{"formula": "C2H2 on β-Si3N4(0001) with surface coverages of 6.0 NH2/nm² and 6.0 NH/nm²", "case": "coverage 0.67 per nm², intact", "xc": "HSE06-D3//r2SCAN+rVV10", "remark": "not checked against measurements", "Ead (negative values indicate attraction to the surface) [eV]": -0.29}
{"formula": "water attack on cluster-modeled InN (In(OH)2(H2O)-NHIn(OH)2(H2O)) with In-N bond rupture in aqueous solution", "case": "3 further explicit waters, in pure water, hydrolysis", "xc": "B3LYP-D4/C-PCM", "remark": "this method missed its lab check; the metal has fewer neighbors than in many solids, so may react far more easily than its film; the metal may hold too few waters; ωB97M-V's barriers on metals are below measured ones; forms with a further bridge, which can be much lower, were left out", "free energy rise between the two structures that determine the ωB97M-V barrier (25 °C) [kJ mol⁻¹]": 58.0}
{"formula": "Be-doped polar orthorhombic ZrO2 (Pca2₁) with Be on 6.25% of cation sites and charge-compensating vacancies on 3.12% of O sites", "case": "stress-free, one quasi-random Zr30Be2O62 cell", "xc": "HSE06", "remark": "not checked against measurements", "orientationally averaged ε∞": 4.50}
{"formula": "PtSe2/Ga2S3 heterobilayer with polar α-In2Se3-type Ga2S3", "case": "1×1 on 1×1 cells, the polar layer strained to fit, the polar layer's dipole away from PtSe2, which lies on its sixfold side", "xc": "rev-vdW-DF2", "remark": "not checked against measurements", "E_VBM − E_vac (top side) [eV]": -5.769, "CBM vs. vacuum (top surface) [eV]": -5.472}
{"formula": "bare W(110)", "case": "reaction SiMe3(NEt2) → C7H18NSi* + H* (by C-H scission; SiMe3(NEt2) = (diethylamino)trimethylsilane), 1.13 nm² cell, gas at 10 Pa", "xc": "transition-state theory on optB88-vdW//r2SCAN+rVV10", "remark": "r2SCAN+rVV10 missed its lab check on sticking probabilities", "activation energy of the reaction from the adsorbed state, from the local Arrhenius slope at 250 °C [eV]": 0.41, "log10 of the forward rate constant from the adsorbed state (s⁻¹) at 250 °C": 7.8, "log10(k_rev/s⁻¹) at 250 °C": 0.6, "log10 of the reaction probability at 250 °C": -2.2}
{"formula": "CN on Si-terminated h-MoSi2(10-11)", "xc": "rev-vdW-DF2", "remark": "the surface itself rearranges", "nearest surface Mo distance from adsorbate C [Å]": 2.04, "nearest surface Si distance from adsorbate C [Å]": 2.40, "nearest surface Si distance from adsorbate N [Å]": 1.85, "C–N bond length in the adsorbate [Å]": 1.21}
{"formula": "Mo(110) with one threefold-site O atom per two top-layer Mo atoms (2×1 periodicity)", "case": "O atom (bonded to C, and to 2 Mo of the surface) of intact adsorbed CO2, coverage 0.89 per nm²", "xc": "RPBE ΔSCF on r2SCAN+rVV10 geometries", "remark": "not checked against measurements", "ΔBE(O 1s) vs. O bonded to C in CO2(g) (adsorbate-free surface work function Φ added) [eV]": -5.18}
{"formula": "CH2CH* + O* → CH2C* + OH* on Ni(111)", "xc": "harmonic transition-state theory on optB88-vdW//rev-vdW-DF2", "remark": "the same calculation in rev-vdW-DF2 missed its lab check on barriers", "log10 of the forward rate constant in s⁻¹ at 200 °C, per site at unit coverages": 2.6, "log10 of the forward rate constant in s⁻¹ at 300 °C, per site at unit coverages": 4.5, "log10 of the forward rate constant in s⁻¹ at 400 °C, per site at unit coverages": 5.8, "log10 of the reverse rate constant in s⁻¹ at 300 °C, per site at unit coverages": 3.1}
{"formula": "H-terminated Si0.5Ge0.5(100)-(2×1) (one H per dimer atom)", "case": "O atom (in C5H3F6O2; bonded to H and C; donating an H bond to O) of reacted hexafluoroacetylacetone (enol) (turned into C5H3F6O2 (with H from the slab, on Si)), coverage 0.82 per nm²", "xc": "PBEsol ΔSCF on r2SCAN+rVV10 geometries", "remark": "not checked against measurements; one random arrangement of the alloy; other products may be lower", "core-level O 1s binding-energy shift (relative to O bonded to H and C in gaseous Hhfac) [eV]": -2.32}
{"formula": "an extra In atom in amorphous Ru50Ta50", "case": "relaxed from the largest voids, mean over sites", "xc": "r²SCAN", "remark": "a learned potential made the glass", "electrons lost by In at the lowest-barrier hop's transition state (Bader analysis) [e]": 0.00, "V_Bader(In) at the lowest-barrier saddle point [Å³]": 17.1, "In magmom at the transition state of the easiest hop [μB]": 0.0, "distance between In and the closest neighboring atom at the saddle point of the lowest-barrier jump [Å]": 2.54}
{"formula": "amorphous HfO2 with 6.7 OH per nm²", "case": "reaction [C2H5S]* + HfCp(NMe2)3 → NMe2* + [C2H5S]Hf(C5H5)(NMe2)2 (HfCp(NMe2)3 = (cyclopentadienyl)tris(dimethylamido)hafnium) at a full inhibitor layer of ethanethiol (bound by EtSH + OH* → C2H5S* + H2O; 3.3 per nm²), 1.19 nm² cell", "xc": "ωB97M-V//r2SCAN+rVV10", "remark": "not checked against measurements; an unconfirmed saddle; one patch of a glass that a learned potential made", "transition-state energy relative to the separated reactants [eV]": 0.27, "activation barrier from the adsorbed state [eV]": 1.32}
{"formula": "gas-phase dissociation BMe(OtBu) → B(OtBu) + CH3", "xc": "ωB97M-V//ωB97X-D3(BJ)", "remark": "not checked against measurements", "BDE at 0 K [eV]": 2.23}
{"formula": "COOH* dissociation to CO* + OH* on NbSi2(10-12)-Si", "xc": "RPBE//rev-vdW-DF2", "remark": "the surface itself rearranges", "forward barrier Ea,fwd, referenced to the adsorbed reactant [eV]": 0.95}
{"formula": "4H-silicon carbide", "case": "fluorine substitutional on carbon (FC), 4H polytype, hexagonal (h) C site, charge +1, F relaxed off the site, no free-carrier scattering, 1e20 defects/cm³, averaged over directions", "xc": "PBEsol (partly with r2SCAN force constants) + T-matrix and Boltzmann transport", "remark": "the same calculation in r2SCAN missed its lab check on dopants that give free carriers; from a small supercell, whose images affect the defect strongly; rough, as an atom is too loosely held to be harmonic", "lattice thermal conductivity κL at 300 K in the mass-only approximation for defect scattering [W m⁻¹ K⁻¹]": 412}
{"formula": "amorphous In-Ga-O with In:Ga = 1:1", "case": "O atom (bonded to 2 In and 1 Ga; 3.59 Å from the defect) at an O vacancy (charge +2; the missing O was bonded to 2 In and 1 Ga; nearest metals In at 2.1 Å, In at 2.7 Å, Ga at 3.0 Å, Ga at 3.1 Å and Ga at 3.2 Å)", "xc": "LAK on r2SCAN geometries", "remark": "such values missed their lab check; a learned potential made the glass; includes a lasting rearrangement of the glass", "nuclear quadrupole coupling constant C_Q of ¹⁷O [MHz]": 5.52}
{"formula": "freestanding MoS2 monolayer with adsorbed CH3F", "case": "coverage 0.72 per nm², intact", "xc": "r2SCAN+rVV10", "shortest nonbonded distance from F of the adsorbed species to S of the substrate surface [Å]": 3.25, "largest Δd(C-F) on adsorption [Å]": 0.005, "largest Δd(C-H) on adsorption [Å]": 0.001}
{"formula": "SnS-structured monolayer GeS", "case": "at -2% strain along the armchair axis with the other axis held, uniform polarization reversal at fixed lattice", "xc": "r2SCAN+rVV10", "remark": "not checked against measurements", "switching energy barrier [meV per 4-atom cell]": 525.13}
{"formula": "polar orthorhombic (Pca21) ZrO2 with La on 3.12% of the cation sites and Nb on 3.12% of the cation sites", "case": "stress-free, one quasi-random Zr30LaNbO64 cell, uniform polarization reversal with oxygen crossing the cation planes, through Pbcm", "xc": "r2SCAN+rVV10", "remark": "not checked against measurements", "activation barrier for ferroelectric switching [meV per formula unit]": 124.8, "reaction energy of polarization switching, E_final − E_initial, without dopant rearrangement [meV per formula unit]": 0.4, "ferroelectric polarization Ps along c, half of the total reversal 2P_s [μC/cm²]": 66.8}
{"formula": "amorphous SiO2 with 4.1 OH/nm²", "case": "reaction O-H* + HfCp(NMe2)3 → O-Hf(C5H5)(NMe2)2* + HNMe2 (HfCp(NMe2)3 = (cyclopentadienyl)tris(dimethylamido)hafnium) at a full inhibitor layer of 2,2,6,6-tetramethyl-3,5-heptanedione (enol) (bound by Hthd + OH* → C11H19O2* + H2O; 1.4 per nm²), less one molecule per cell,, 1.45 nm² cell, gas at 10 Pa", "xc": "transition-state theory on HSE06-D3(BJ)//r2SCAN+rVV10", "remark": "not checked against measurements; from a constrained structure, not a true saddle; one patch of a glass that a learned potential made; the slab has a lower form; with estimated vibrations", "activation energy of the reaction from the adsorbed state, from the local Arrhenius slope at 250 °C [eV]": 0.17, "log10 of the forward rate constant from the adsorbed state (s⁻¹) at 250 °C": 8.6, "log10(k_rev/s⁻¹) at 250 °C": 5.4, "log10 of the reaction probability at 250 °C": -0.9}
{"formula": "a-In–Ga–Zn–O with cation ratio In:Ga:Zn = 1:1:2", "case": "hydroxyl's O at interstitial H (charge +1)", "xc": "r2SCAN ΔSCF", "remark": "a learned potential made the glass; without the cell's charged background, about 0.2 eV higher per unit of positive charge; some sites include a lasting rearrangement of the glass", "site-averaged O 1s CLS (23 sites, site BE minus mean O BE in the defect-free film) [eV]": 1.60, "shift in O 1s core-electron binding energy (ΔCEBE) from the O average of the film without defects, minimum of 23 sites [eV]": 0.82, "highest of 23 site-resolved oxygen 1s binding-energy shifts, with the oxygen mean in the defect-free film taken as zero [eV]": 2.29, "average O 1s binding energy of the 4 sites bonded to 1 Ga and 1 Zn minus the average for O in the defect-free film [eV]": 1.79, "average O 1s binding energy of the 5 sites bonded to 2 In and 1 Zn minus the average for O in the defect-free film [eV]": 1.48, "average O 1s binding energy of the 6 sites bonded to 1 In and 2 Zn minus the average for O in the defect-free film [eV]": 1.61}
{"formula": "gaseous AlCl(OMe)", "case": "name: chloro(methoxo)aluminium", "xc": "r2SCAN-D4//ωB97X-D3(BJ)", "remark": "not checked against measurements", "vertical ionization potential [eV]": 8.71, "AIE [eV]": 7.46, "electron affinity at the fixed neutral geometry [eV]": 1.27, "electron affinity (adiabatic) [eV]": 1.74, "vertical detachment energy (VDE) of the anion [eV]": 2.22}
{"formula": "HCOO on Pt(111)", "case": "1.29 nm² cell", "xc": "RPBE//rev-vdW-DF2", "remark": "at best metastable in rev-vdW-DF2; a forced packing, past saturation", "Ē_f per adsorbate (θ = 10.9 nm⁻², zero of energy: H2O(g), CH4(g), H2(g)) [eV]": 3.81}
{"formula": "adsorbed Si(CH3)3(N(C(CH3)(NCH3))(CH3)) on the Ru(0001) surface", "xc": "optB88-vdW//rev-vdW-DF2", "remark": "the same calculation in rev-vdW-DF2 missed its lab check on binding energies", "adsorption free energy in the harmonic approximation at 200 °C and 10 Pa [eV]": -0.36, "adsorption free energy in the harmonic approximation at 300 °C and 10 Pa [eV]": 0.00, "adsorption free energy in the harmonic approximation at 400 °C and 10 Pa [eV]": 0.35}
{"formula": "pyrrole adsorbed on bare θ-TaN(0001), ending in Ta", "case": "coverage 1.12 per nm², intact", "xc": "r2SCAN+rVV10", "remark": "the surface is metastable, as it has a lower form", "net atoms-in-molecules (Bader) charge on the adsorbate [e]": -1.65, "ΔWF on adsorption [eV]": -1.47}